[DD-RSH-CAM] 2H-tungsten disulfide, substitutional indium impurity at the tungsten site (remark: this method missed its lab check): acceptor level (0/-) above Ev = 0.42 eV, acceptor level (0/-) below Ec = 1.20 eV, double acceptor level (-/2-) above Ev = 1.14 eV, double acceptor level (-/2-) below Ec = 0.48 eV
[HSE] α-GeTe (space group R3m), interstitial F (remark: a lower state may be missing; spin-orbit coupling matters here, and is left out; a charge may not be stable; this method missed its lab check): transition level (+/-) above Ev = 0.05 eV, transition level (+/-) below Ec = 0.67 eV
[r²SCAN] monoclinic ZrO2 (space group P21/c), Ag on Zr's site, in its lowest form at each charge (remark: not checked against measurements): double acceptor level (-/2-) above Ev = 1.55 eV, pressure dependence of the (-1/-2) level above EV, d(ET − EV)/dP = 27 meV/GPa, shift per unit pressure of the (-1/-2) trap depth measured from the conduction band edge, EC − ET = -27 meV/GPa
[G₀W₀@r2SCAN + r2SCAN relaxation energies] alpha-Si3N4 (space group P31c), interstitial Pt (remark: a lower state may be missing; spin-orbit coupling matters here, and is left out; less sure for a partly filled d or f shell; a charge may not be stable; the host's gap may be too narrow; not converged with the cell's size; not checked against measurements): acceptor level (0/-) above Ev = 4.76 eV, double acceptor level (-/2-) above Ev = 4.82 eV
[r2SCAN+rVV10 + SOC] Nb on S's site in free-standing monolayer 2H-MoS2 (remark: such values missed their lab check): donor level (+/0) above Ev = 0.70 eV, donor level (+/0) below Ec = 1.03 eV, ε(+1/0) vs. vacuum = -5.43 eV, acceptor level (0/-) above Ev = 1.96 eV, acceptor level (0/-) below Ec = -0.23 eV, ε(0/-1) vs. vacuum = -4.16 eV
[HSE] N on As's site in free-standing monolayer arsenene (buckled honeycomb) (remark: such values missed their lab check): donor level (+/0) above Ev = -0.34 eV, donor level (+/0) below Ec = 2.62 eV, ε(+1/0) vs. vacuum = -6.20 eV
[DD-r2SCAN] monoclinic hafnia (space group P2_1/c), interstitial carbon atom, overall spin moment 0 μB when the defect charge is +2, 1 μB when it is +1: double donor level (2+/+) above Ev = 3.93 eV, double donor level (2+/+) below Ec = 2.65 eV
[DD-r2SCAN] sinoite (disilicon dinitride oxide), substitutional zinc impurity at the silicon site, spin magnetic moments of 2 and 1 μB in charge states 0 and -1, respectively, metastable in charge state -1: acceptor level (0/-) above Ev = 2.16 eV, acceptor level (0/-) below Ec = 5.89 eV
[r²SCAN] c-silicon, antimony–hydrogen complex (Sb_Si–H_i), overall spin moment 0 μB when the defect charge is +2, 1 μB when it is +1 (remark: one charge is never the lowest (negative U); the pair isn't bound at some charges; this method missed its lab check): double donor level (2+/+) above Ev = 0.34 eV, double donor level (2+/+) below Ec = 0.43 eV
[r2SCAN+rVV10] freestanding 1T-SnS2 monolayer with one Sb adatom (remark: a carrier spreads over the cell; such values missed their lab check): acceptor level (0/-) above Ev = 2.17 eV, acceptor level (0/-) below Ec = -0.22 eV, ε(0/-1) vs. vacuum = -4.94 eV
[r2SCAN with HSE06 band edges] Al7BN8 (space group Cm), Ru on B's site, an ordered alloy (remark: less sure for a partly filled d or f shell; a charge may not be stable; an unsure finite-size correction; the host's gap may be too narrow): triple donor level (3+/2+) above Ev = 0.20 eV, triple donor level (3+/2+) below Ec = 4.88 eV
[r2SCAN+rVV10 on r2SCAN geometries] an extra Mo atom in amorphous Ga2O3, mean over cells' lowest sites (remark: not checked against measurements; a learned potential made the glass; charge or spin leaves the guest in some cells; a charge between them is left out, as it didn't stay on the guest): transition level (3+/0) above Ev = 2.32 eV